Computed values

r2SCAN+rVV10 run on regular Si-O bond near the interface of monoclinic HfO2(001) on amorphous SiO2, 0.6 Å into the amorphous SiO2 from interface 1, total charge 0, reaction: Si-O + H2O → Si-OH + H-O (remark: one path at one site in one model; the bonds that change differ from those named; not checked against measurements) finished: activation energy of the forward reaction = 1.40 eV, activation energy of the reverse reaction = 1.38 eV, reaction energy (negative = exothermic) = 0.03 eV
r2SCAN-D4//ωB97X-D3(BJ) run on gaseous NbH4⁻, triplet, anion of: niobium tetrahydride (remark: the singlet is spin-contaminated, so the true gap is probably about twice this) finished: triplet-to-singlet electronic energy change = 0.46 eV
r2SCAN ΔSCF on r2SCAN+rVV10 geometries run on gaseous methoxytrimethylsilane (SiMe3(OMe)), Si atom (bonded to O and 3 C), isolated molecule finished: vacuum-referenced Si 2p3/2 core-level binding energy calibrated against one experimental peak = 106.32 eV, ΔBE(Si 2p3/2) vs. gas-phase SiH4 (reference Si bonded to 4 H) = -0.78 eV, initial-state part of BE(Si 2p3/2) − BE(2p3/2 of Si bonded to 4 H in SiH4 gas) = -0.34 eV, core-hole screening part of the Si 2p3/2 CLS relative to Si coordinated to 4 H in an isolated SiH4 molecule = -0.44 eV
rev-vdW-DF2 run on Mo(110) surface reaction step MoF6(s) + BH2(s) → MoF5(s) + BH2F(s), with (s) denoting an adsorbed surface species (remark: this method puts whole depositions too far uphill; an adsorbed state has a lower form, perhaps behind a barrier) finished: ΔrE for separately adsorbed species = -1.61 eV
DFT-PBEsol run on Si, interstitial Hf diffusion, path: the lowest for long-range travel, charge 0 (remark: a change of spin could lower the barrier) finished: migration energy barrier = 2.32 eV
rev-vdW-DF2 run on bilayer WSe2 on monolayer MoSe2 with the stacking sequence AbA/CaC/AbA, sites lettered from the bottom, anions in capitals, strained to a common lattice (remark: not checked against measurements) finished: absolute VBM position (referenced to the vacuum above) = -5.180 eV, conduction-band minimum (CBM) measured from the upper-surface vacuum level = -4.081 eV
DFT-HSE06 run on SiO2 layer on Si(001), Si dangling bond (backed by three Si, a model of the Pb1 centre) with B in place of the Si near the interface, 0.7 Å into the Si from interface 2 (remark: one site in one model; this method missed its lab check) finished: thermodynamic transition level ε(0/-1) relative to the Si valence band maximum = 0.94 eV
B2GP-PLYP-D3(BJ)//ωB97X-D3(BJ) run on gas-phase dissociative ionization e⁻ + Si(OH)(OMe)3 → Si(OMe)3 + OH⁺ + 2 e⁻ (remark: not checked against measurements) finished: thermochemical onset at 0 K = 18.77 eV
r2SCAN+rVV10 run on a free-standing (-111) film of 5 cation layers cut from monoclinic (P21/c) Hf0.5Zr0.5O2, Hf and Zr in alternate planes, bare (remark: not checked against measurements) finished: surface energy σ (mean of both faces) = 1.43 J m-2, ΔE vs. bulk monoclinic (P21/c) = 392.1 meV per cation, vacuum-level difference ΔE_vac between the two sides (absolute value) = 0.00 eV
RPBE//rev-vdW-DF2 run on the reaction CCN* → C2* + N* on Si-terminated IrSi(011) (axes b < a < c) (remark: a much lower path may exist) finished: activation energy from the adsorbed reactant = 2.82 eV
ωB97M-V//ωB97X-D3(BJ) run on gaseous Al(AsH3), name: (arsine)aluminium (remark: not checked against measurements) finished: vertical ionisation energy (VIE) = 5.30 eV, adiabatic IE = 5.18 eV, electron affinity (vertical) = 0.26 eV, adiabatic electron affinity (EA_a) = 0.39 eV, vertical detachment energy of the anion = 0.49 eV
LC-ωPBE-D3(BJ)/SMD//B3LYP-D4 run on the aqueous cleavage of the Ge-O bond of Ge(OH)3-OH by HF with H3O⁺, 3 further explicit waters, etchant at 1 mol/L, its parts already together, associative path (remark: this method missed its lab check) finished: G(reactant complex) − G(separated reactants) at 25 °C = 26.4 kJ/mol, Gibbs free energy difference ΔG at 25 °C of transition state 1 (Ge-F formation accompanied by H transfer) with respect to the sum of the isolated reactants = 43.7 kJ/mol, free-energy difference at 25 °C (first intermediate, an adduct, minus separated reactants) = 35.4 kJ/mol, Gibbs energy ΔG of the 2nd intermediate (addition complex) relative to the infinitely separated reactants at 25 °C = 16.2 kJ/mol, Gibbs energy of the third reaction intermediate (adduct) minus the summed Gibbs energies of the individual reactants at 25 °C = 5.7 kJ/mol, G(TS3, Ge-O breaking) − ΣG(isolated reactants) at 25 °C = 23.7 kJ/mol
r2SCAN+rVV10 run on amorphous SiO2 with a surface OH density of 4.1 nm⁻², etch step (*O)2SiF2 + PF3(g) → (*O)SiF3 + *OPF2 (PF3 breaking the Si-O back bond; once the site has reacted with 1 HF), at the Si that starts bonded to F at 1.57, F at 1.58, O at 1.60 and O at 1.61 Å, whose 1.61 Å bond breaks, 1.45 nm² cell (remark: one patch of a glass that a learned potential made; one site of one small amorphous model; the surface is metastable, as it has a lower form) finished: barrier ZPE correction (referenced to the adsorbed initial state) = -0.01 eV, zero-point vibrational energy (ZPVE) contribution to the transition state energy relative to isolated reactants = 0.01 eV, ZPE correction to E_ads (before reaction) = 0.02 eV, zero-point energy correction to the reaction energy relative to the separated reactants = 0.02 eV
HSE06 on r2SCAN geometries run on amorphous oxide of Ga and Zn in the atomic ratio 1:5, O atom (bonded to 2 Ga and 1 Zn; 2.50 Å from the defect) at interstitial H (charge -1; as a hydroxyl; nearest metals Zn at 2.4 Å, Zn at 2.4 Å, Zn at 2.4 Å, Ga at 2.9 Å and Zn at 2.9 Å) (remark: such values missed their lab check; a learned potential made the glass; metals trap two of the electrons, and in HSE06 such forms are almost never as stable as charge +1) finished: ¹⁷O NMR quadrupolar coupling parameter C_Q = 5.29 MHz
a collision-limit estimate on ωB97M-V//PBE0-D3(BJ) run on gas-phase reaction IrCp(CO)(thf) → IrCp(CO) + THF, thf: tetrahydrofuran (remark: not checked against measurements; a ground state's spin is unsure) finished: upper-limit estimate of log10(k∞ / s⁻¹) at T = 200 °C = 7.8, upper-limit estimate of log10(k∞ / s⁻¹) at T = 300 °C = 9.8, upper-limit estimate of log10(k∞ / s⁻¹) at T = 400 °C = 11.3
RPBE run on Re2Al [I4/mmm], interstitial Re (remark: the same calculation in r2SCAN missed its lab check on diffusion in compounds; a lower path may exist) finished: in-plane migration energy Em (⊥ c) = 0.80 eV, basal-plane diffusion activation energy Q, E_f + Em, stoichiometric composition at 300 °C = 8.45 eV, diffusion barrier within the basal plane with the lowest metastable state along the pathway as the energy zero = 0.32 eV, migration barrier along c = 0.79 eV, activation energy for diffusion along c (formation + migration), stoichiometric crystal at 300 °C = 8.44 eV